Computed values

Task: estimate the ωB97M-V/SMD//B3LYP-D4 with no outer waters result for [Ge(C6H4O2)2(OH)(H2O)]- in aqueous media (octahedral, singlet, ligand bound by 4 phenolic O; ligand, in any protonation state: catecholate).
Answer: lowest Wiberg bond order from Ge to the ligand's phenolic O 0.54, highest Wiberg bond order from Ge to the ligand's phenolic O 0.56, WBI(Ge–OH) 0.66 and Ge–OH2 Wiberg bond index 0.28